Compound & System & Functional & Remark & Result \\
\hline
the reaction Si2Cl6* → 2 SiCl3* on Si-terminated Mo3Si(110) & - & harmonic transition-state theory on optB88-vdW//rev-vdW-DF2 & the same calculation in rev-vdW-DF2 missed its lab check on barriers; only an estimate, as no saddle converged & log10 k$_f$(200 °C) in s⁻¹ 10.9; log10 k$_f$(300 °C) in s⁻¹ 11.3; log10 k$_f$(400 °C) in s⁻¹ 11.6; common logarithm of the rate constant of the back reaction in s⁻¹ per site, at 300 °C and unit coverages -6.2; log10 of the reactive sticking probability at 300 °C -0.2 \\
*CH$_3$CH$_2$C → *CH$_3$CHC + *H over Co(0001) & - & harmonic transition-state theory on rev-vdW-DF2 & this method missed its lab check on barriers & log10 k$_f$(200 °C) in s⁻¹ 7.7; log10 k$_f$(300 °C) in s⁻¹ 8.6; log10 k$_f$(400 °C) in s⁻¹ 9.2; common logarithm of the rate constant of the back reaction in s⁻¹ per site, at 300 °C and unit coverages 8.4 \\
elementary step Al(C$_2$H$_5$)$_3$Cl(ads) + Cu(ads) → Al(C$_2$H$_5$)$_2$Cl(ads) + Cu(C$_2$H$_5$)(ads) on θ-CuAl$_2$(001) with Al termination & - & harmonic transition-state theory on r2SCAN+rVV10//rev-vdW-DF2 & the same calculation in rev-vdW-DF2 missed its lab check on barriers; the surface itself rearranges; the path may rise further; only an estimate, as no saddle converged & 200 °C forward rate constant per site at unit coverages, log10(k/s⁻¹) 7.4; 300 °C forward rate constant per site at unit coverages, log10(k/s⁻¹) 8.3; 400 °C forward rate constant per site at unit coverages, log10(k/s⁻¹) 8.9 \\
MoSi$_2$(10$\bar{1}$1) surface reaction PH$_2$* → PH* + H* (hexagonal crystal structure, Si-terminated slab) & - & harmonic transition-state theory on optB88-vdW//rev-vdW-DF2 & the same calculation in rev-vdW-DF2 missed its lab check on barriers; the surface itself rearranges; the saddle is mainly another motion than the bond's breaking & log10 k$_f$(200 °C) in s⁻¹ 5.6; log10 k$_f$(300 °C) in s⁻¹ 6.9; log10 k$_f$(400 °C) in s⁻¹ 7.9 \\
Zn(C$_2$H$_5$)F(ads) → ZnF(ads) + C$_2$H$_5$(ads) on Mo(110) & - & harmonic transition-state theory on r2SCAN+rVV10//rev-vdW-DF2 & the same calculation in rev-vdW-DF2 missed its lab check on barriers & log10 k$_f$(200 °C) in s⁻¹ 11.6; log10 k$_f$(300 °C) in s⁻¹ 11.8; log10 k$_f$(400 °C) in s⁻¹ 11.9; common logarithm of the rate constant of the back reaction in s⁻¹ per site, at 300 °C and unit coverages 4.4; log10 of the reactive sticking probability at 300 °C 0.0 \\
reaction Hf(N(CH3)2)2(NH3)* → Hf(N(CH3)2)(NH3)* + N(CH3)2* on Hf/N-terminated HfN(100) & - & harmonic transition-state theory on rev-vdW-DF2 & this method missed its lab check on barriers; the program warned about an electronic state & log10 k$_f$(200 °C) in s⁻¹ -1.5; log10 k$_f$(300 °C) in s⁻¹ 1.0; log10 k$_f$(400 °C) in s⁻¹ 2.8 \\
cleavage of bromine from surface-bound AlH(CH$_3$)$_2$Br, with AlH(CH$_3$)$_2$ and Br both staying adsorbed, on Al$_3$Ta(110) terminated by aluminum & - & harmonic transition-state theory on optB88-vdW//rev-vdW-DF2 & the same calculation in rev-vdW-DF2 missed its lab check on barriers; the barrier may be too low, as DFT didn't follow the whole path & log10 k$_f$(200 °C) in s⁻¹ 4.5; log10 k$_f$(300 °C) in s⁻¹ 5.7; log10 k$_f$(400 °C) in s⁻¹ 6.6; common logarithm of the rate constant of the back reaction in s⁻¹ per site, at 300 °C and unit coverages 5.4 \\
formation of NiCl$_2$* and CH$_3$N(CH$_3$)CH$_2$CHN(CH$_3$)CH$_3$* from Ni(CH$_3$N(CH$_3$)CH$_2$CHN(CH$_3$)CH$_3$)Cl$_2$* on NiAl(110) terminated by both Al and Ni atoms & - & harmonic transition-state theory on r2SCAN+rVV10//rev-vdW-DF2 & the same calculation in rev-vdW-DF2 missed its lab check on barriers; the barrier may be far too high, as the path may not begin at the reactant's lowest pose & log10 k$_f$(200 °C) in s⁻¹ -0.1; log10 k$_f$(300 °C) in s⁻¹ 2.4; log10 k$_f$(400 °C) in s⁻¹ 4.2; common logarithm of the rate constant of the back reaction in s⁻¹ per site, at 300 °C and unit coverages 1.0 \\
*COOH → *CO$_2$ + *H over Pt(111) & - & harmonic transition-state theory on RPBE//rev-vdW-DF2 & - & log10 k$_f$(200 °C) in s⁻¹ 8.9; log10 k$_f$(300 °C) in s⁻¹ 9.8; log10 k$_f$(400 °C) in s⁻¹ 10.4; common logarithm of the rate constant of the back reaction in s⁻¹ per site, at 300 °C and unit coverages 2.5 \\
the reaction chain-C6* → 2 CCC* on Si-terminated MnP-type RhSi(011) (axes b < a < c) & chain-C6: a chain of bare carbon atoms & harmonic transition-state theory on RPBE//rev-vdW-DF2 & - & log10 k$_f$(200 °C) in s⁻¹ -5.1; log10 k$_f$(300 °C) in s⁻¹ -2.0; log10 k$_f$(400 °C) in s⁻¹ 0.1; common logarithm of the rate constant of the back reaction in s⁻¹ per site, at 300 °C and unit coverages 9.3 \\
dissociation of adsorbed AlH$_2$(Me-amd) into adsorbed AlH$_2$ and adsorbed Me-amd on Ir(111) & Me-amd: N,N'-dimethylacetamidinate & harmonic transition-state theory on RPBE//rev-vdW-DF2 & a bond is so stretched that an adsorbate may be little more than its pieces & log10 k$_f$(200 °C) in s⁻¹ -6.4; log10 k$_f$(300 °C) in s⁻¹ -3.6; log10 k$_f$(400 °C) in s⁻¹ -1.6; common logarithm of the rate constant of the back reaction in s⁻¹ per site, at 300 °C and unit coverages 8.8 \\
reaction AlH$_2$(CH$_3$)* → AlH$_2$* + CH$_3$* on Al-terminated γ-TiAl(110) & - & harmonic transition-state theory on optB88-vdW//rev-vdW-DF2 & the same calculation in rev-vdW-DF2 missed its lab check on barriers & log10 k$_f$(200 °C) in s⁻¹ 2.7; log10 k$_f$(300 °C) in s⁻¹ 4.4; log10 k$_f$(400 °C) in s⁻¹ 5.5; common logarithm of the rate constant of the back reaction in s⁻¹ per site, at 300 °C and unit coverages 8.1; log10 of the reactive sticking probability at 300 °C 0.0 \\
reaction cod* + O* → cyclo[CH2CH2CHCHCH2CHCHCH]* + OH* on Rh(111) & cod: 1,5-cyclooctadiene & harmonic transition-state theory on rev-vdW-DF2 & this method missed its lab check on barriers & 200 °C forward rate constant per site at unit coverages, log10(k/s⁻¹) 3.6; 300 °C forward rate constant per site at unit coverages, log10(k/s⁻¹) 5.3; 400 °C forward rate constant per site at unit coverages, log10(k/s⁻¹) 6.5; common logarithm of the rate constant of the back reaction in s⁻¹ per site, at 300 °C and unit coverages 1.7 \\
loss of one H atom from adsorbed SiHF$_3$ to the Co/Si-terminated CoSi(100) surface, leaving SiF$_3$* and H* & - & harmonic transition-state theory on r2SCAN+rVV10//rev-vdW-DF2 & the same calculation in rev-vdW-DF2 missed its lab check on barriers; the slab's lower magnetic state isn't used & log10 k$_f$(200 °C) in s⁻¹ 11.2; log10 k$_f$(300 °C) in s⁻¹ 11.6; log10 k$_f$(400 °C) in s⁻¹ 11.9; common logarithm of the rate constant of the back reaction in s⁻¹ per site, at 300 °C and unit coverages 11.9; log10 of the reactive sticking probability at 300 °C 0.0 \\
the reaction Ti(N(CH3)2)(NH2)* + H* → Ti(NH2)* + HN(CH3)2* on N/Ti-terminated TiN(100) & - & harmonic transition-state theory on RPBE//rev-vdW-DF2 & the saddle is only one stage's, and another may be higher; DFT didn't follow the whole path & 200 °C forward rate constant per site at unit coverages, log10(k/s⁻¹) -3.2; 300 °C forward rate constant per site at unit coverages, log10(k/s⁻¹) -0.3; 400 °C forward rate constant per site at unit coverages, log10(k/s⁻¹) 1.8; common logarithm of the rate constant of the back reaction in s⁻¹ per site, at 300 °C and unit coverages 9.5 \\
reaction Ru(Me-amd)2(CO)2* + H* → Ru(Me-amd)(CO)2* + HMe-amd* on Ru(0001) & HMe-amd: N,N'-dimethylacetamidine, Me-amd: N,N'-dimethylacetamidinate & harmonic transition-state theory on r2SCAN+rVV10//rev-vdW-DF2 & the same calculation in rev-vdW-DF2 missed its lab check on barriers; the saddle is only one stage's, and another may be higher; DFT didn't follow the whole path & 200 °C forward rate constant per site at unit coverages, log10(k/s⁻¹) 5.3; 300 °C forward rate constant per site at unit coverages, log10(k/s⁻¹) 6.8; 400 °C forward rate constant per site at unit coverages, log10(k/s⁻¹) 7.9; common logarithm of the rate constant of the back reaction in s⁻¹ per site, at 300 °C and unit coverages -3.0 \\
the reaction cyclo[CH(SiH2)CHCHCHCH]* → cyclo[CH(SiH)CHCHCHCH]* + H* on Si-terminated CoSi2(111) & - & harmonic transition-state theory on optB88-vdW//rev-vdW-DF2 & the same calculation in rev-vdW-DF2 missed its lab check on barriers & log10 k$_f$(200 °C) in s⁻¹ 12.8; log10 k$_f$(300 °C) in s⁻¹ 13.0; log10 k$_f$(400 °C) in s⁻¹ 13.1; common logarithm of the rate constant of the back reaction in s⁻¹ per site, at 300 °C and unit coverages 7.8 \\
Cl* + NH$_3$* → HCl* + NH$_2$* on Al-terminated RuAl(100) & - & harmonic transition-state theory on optB88-vdW//rev-vdW-DF2 & the same calculation in rev-vdW-DF2 missed its lab check on barriers; a lower minimum lies just before the saddle & 200 °C forward rate constant per site at unit coverages, log10(k/s⁻¹) -3.9; 300 °C forward rate constant per site at unit coverages, log10(k/s⁻¹) -1.1; 400 °C forward rate constant per site at unit coverages, log10(k/s⁻¹) 0.9 \\
surface reaction Ta(N(CH$_3$)$_2$)3(ads) → Ta(N(CH$_3$)$_2$)2(ads) + N(CH$_3$)$_2$(ads) on TaSi$_2$(10$\bar{1}$2) with Si termination & - & harmonic transition-state theory on optB88-vdW//rev-vdW-DF2 & the same calculation in rev-vdW-DF2 missed its lab check on barriers; the barrier may be too low, as DFT didn't follow the whole path & log10 k$_f$(200 °C) in s⁻¹ 8.8; log10 k$_f$(300 °C) in s⁻¹ 9.6; log10 k$_f$(400 °C) in s⁻¹ 10.1; common logarithm of the rate constant of the back reaction in s⁻¹ per site, at 300 °C and unit coverages 6.5 \\
formation of CH$_3$* and an adsorbed fluorine atom from CH$_3$F* on silicon-terminated C49-type TiSi$_2$(021) (Miller indices for a < c < b) & - & harmonic transition-state theory on RPBE//rev-vdW-DF2 & - & log10 k$_f$(200 °C) in s⁻¹ 2.2; log10 k$_f$(300 °C) in s⁻¹ 4.0; log10 k$_f$(400 °C) in s⁻¹ 5.3; common logarithm of the rate constant of the back reaction in s⁻¹ per site, at 300 °C and unit coverages -12.2; log10 of the reactive sticking probability at 300 °C -10.6 \\
the reaction AlBrI3* → AlBrI2* + I* on Al/Sc-terminated Al3Sc(111) & - & harmonic transition-state theory on rev-vdW-DF2 & this method missed its lab check on barriers & log10 k$_f$(200 °C) in s⁻¹ 10.4; log10 k$_f$(300 °C) in s⁻¹ 10.8; log10 k$_f$(400 °C) in s⁻¹ 11.0; common logarithm of the rate constant of the back reaction in s⁻¹ per site, at 300 °C and unit coverages 2.4 \\
the reaction W(C2H4)Br* → W(C2H4)* + Br* on W(110) & - & harmonic transition-state theory on RPBE//rev-vdW-DF2 & - & log10 k$_f$(200 °C) in s⁻¹ 6.2; log10 k$_f$(300 °C) in s⁻¹ 7.3; log10 k$_f$(400 °C) in s⁻¹ 8.1; common logarithm of the rate constant of the back reaction in s⁻¹ per site, at 300 °C and unit coverages 11.1 \\
cleavage of hydrogen from surface-bound CH$_3$NH, with CH$_2$NH and H both staying adsorbed, on NiSi$_2$(111) terminated by silicon & - & harmonic transition-state theory on RPBE//rev-vdW-DF2 & - & log10 k$_f$(200 °C) in s⁻¹ 1.1; log10 k$_f$(300 °C) in s⁻¹ 3.0; log10 k$_f$(400 °C) in s⁻¹ 4.3; common logarithm of the rate constant of the back reaction in s⁻¹ per site, at 300 °C and unit coverages 9.8 \\
the reaction Ir(CH3CH(CH2)CH3)(CO)3* → Ir(CO)3* + CH3CH(CH2)CH3* on Al/Ir-terminated IrAl(110) & - & harmonic transition-state theory on RPBE//rev-vdW-DF2 & a lower path, on which other bonds change too, may exist & log10 k$_f$(200 °C) in s⁻¹ -1.0; log10 k$_f$(300 °C) in s⁻¹ 1.5; log10 k$_f$(400 °C) in s⁻¹ 3.2; common logarithm of the rate constant of the back reaction in s⁻¹ per site, at 300 °C and unit coverages -2.4 \\
elementary step SiHN(C(CH$_3$)(NCH$_3$))(CH$_3$)* → SiH* + Me-amd* on the (111) surface of copper & Me-amd: N,N'-dimethylacetamidinate & harmonic transition-state theory on rev-vdW-DF2 & this method missed its lab check on barriers & log10 k$_f$(200 °C) in s⁻¹ 8.0; log10 k$_f$(300 °C) in s⁻¹ 8.8; log10 k$_f$(400 °C) in s⁻¹ 9.4; common logarithm of the rate constant of the back reaction in s⁻¹ per site, at 300 °C and unit coverages 10.9 \\
surface reaction Rh(CH3)Cl2* + H* ⟶ RhCl2* + CH4* on the Al/Rh-terminated RhAl(110) slab & - & harmonic transition-state theory on rev-vdW-DF2 & this method missed its lab check on barriers & 200 °C forward rate constant per site at unit coverages, log10(k/s⁻¹) 5.6; 300 °C forward rate constant per site at unit coverages, log10(k/s⁻¹) 7.0; 400 °C forward rate constant per site at unit coverages, log10(k/s⁻¹) 8.0; common logarithm of the rate constant of the back reaction in s⁻¹ per site, at 300 °C and unit coverages 1.5 \\
dissociation of adsorbed CH$_3$CNCH$_3$ to adsorbed CH$_3$NCCH$_2$ and H on Sc/Si-terminated ScSi(010) (unit cell with c < a < b) & - & harmonic transition-state theory on optB88-vdW//rev-vdW-DF2 & the same calculation in rev-vdW-DF2 missed its lab check on barriers; the program warned about an electronic state & log10 k$_f$(200 °C) in s⁻¹ 5.4; log10 k$_f$(300 °C) in s⁻¹ 6.5; log10 k$_f$(400 °C) in s⁻¹ 7.3 \\
cleavage of hydrogen from surface-bound CH$_3$CCH$_2$, with CH$_3$CCH and H both staying adsorbed, on Al$_3$Ti(110) terminated by aluminum & - & harmonic transition-state theory on optB88-vdW//rev-vdW-DF2 & the same calculation in rev-vdW-DF2 missed its lab check on barriers & log10 k$_f$(200 °C) in s⁻¹ 8.7; log10 k$_f$(300 °C) in s⁻¹ 9.4; log10 k$_f$(400 °C) in s⁻¹ 9.9; common logarithm of the rate constant of the back reaction in s⁻¹ per site, at 300 °C and unit coverages 7.5 \\
CHCHCHCHCH* -> CHCHCCHCH* + H* on PtSi(011) with Si termination, in the b < a < c setting & - & harmonic transition-state theory on optB88-vdW//rev-vdW-DF2 & the same calculation in rev-vdW-DF2 missed its lab check on barriers & log10 k$_f$(200 °C) in s⁻¹ 3.9; log10 k$_f$(300 °C) in s⁻¹ 5.4; log10 k$_f$(400 °C) in s⁻¹ 6.5; common logarithm of the rate constant of the back reaction in s⁻¹ per site, at 300 °C and unit coverages 5.6 \\
CH$_4$* → CH$_3$* + H* on the Mo/N-terminated β-Mo$_2$N(001) surface & - & harmonic transition-state theory on r2SCAN+rVV10//rev-vdW-DF2 & the same calculation in rev-vdW-DF2 missed its lab check on barriers & log10 k$_f$(200 °C) in s⁻¹ 3.9; log10 k$_f$(300 °C) in s⁻¹ 5.2; log10 k$_f$(400 °C) in s⁻¹ 6.1; common logarithm of the rate constant of the back reaction in s⁻¹ per site, at 300 °C and unit coverages 5.2; log10 of the reactive sticking probability at 300 °C -5.8 \\